Computed values

Compound & Symmetry & System & Theory & Computed band gap [eV] \\
\hline
Hf2PtSi2 & P4/mbm & (100) surface, 6.3 Å film & HSE03+SOC & 0.32 \\
RuCuZn$_{2}$ & R$\bar{3}$m & (11$\bar{2}$0) slab, t$_{film}$ = 13.4 Å & r2SCAN+D3(BJ) & 0.00 \\
BeCdSSe & P3m1 & (11$\bar{2}$0) slab, t$_{film}$ = 13.3 Å & hybrid DFT (HSE06) & 2.45 \\
Hf$_{4}$GaAsN$_{2}$ & P$\bar{6}$m2 & (11$\bar{2}$0) slab, t$_{film}$ = 4.9 Å & hybrid DFT (HSE06) & 0.00 \\
La$_{2}$OS$_{2}$ & Cmc2$_{1}$ & (010) slab, t$_{film}$ = 15.3 Å & DFT-PBEsol & 1.85 \\
PtNiGa & C2/m & (110) slab, t$_{film}$ = 10.2 Å & hybrid DFT (HSE06) & 0.00 \\
Y$_{4}$Ru$_{4}$Ga & C2/m & - & HSEsol & 0.00 \\
BaPdZn$_{2}$ & Cmcm & - & hybrid DFT (HSE06) & 0.00 \\
Sn$_{2}$PtS$_{6}$ & C2/m & - & evGW0@r2SCAN & 2.49 \\
AgIn$_{5}$ & - & (110) film, ~9 Å thick & DFT-PBEsol & 0.00 \\
LiSrP & P$\bar{6}$m2 & (11$\bar{2}$0) slab, t$_{film}$ = 6.4 Å & hybrid DFT (HSE06) & 0.69 \\
ordered Cd$_{0.8}$Mg$_{0.2}$Se$_{0.1}$S$_{0.1}$Te$_{0.8}$ & No. 1 & - & hybrid DFT (HSE06) & 1.68 \\
YCuP & P-6m2 & (11-20) surface, 5.8 Å film & hybrid DFT (HSE06) & 0.00 \\
BaRh$_{2}$Zn & R$\bar{3}$m & - & HSEsol & 0.00 \\
MgSc$_{5}$N$_{6}$ & C2/m & (010) slab, t$_{film}$ = 4.7 Å & hybrid DFT (HSE06) & 0.00 \\
SnSTe & P2$_{1}$/m & - & hybrid DFT (HSE06) & 0.00 \\